First-principles data

Compound, Symmetry, Case, Method, Result
α-quartz SiO2, P3221, "interstitial N, charge -1, atom: O with 1 N at 1.46 Å and 1 Si at 1.83 Å, part of the defect", r²SCAN, Bader charge of O (ground state) -0.92 e; change in the Bader charge of O (from the perfect crystal) 0.70 e
the reaction MoCp(CO)(NO)* → MoCp(NO)* + CO* on Mo(110), -, -, harmonic transition-state theory on RPBE//rev-vdW-DF2, "log10 of the forward rate constant in s⁻¹ (200 °C) 5.9; log10 of the forward rate constant in s⁻¹ (300 °C) 7.2; log10 of the forward rate constant in s⁻¹ (400 °C) 8.1; log10 of the backward rate constant in s⁻¹ (300 °C, per site at unit coverages) 12.3"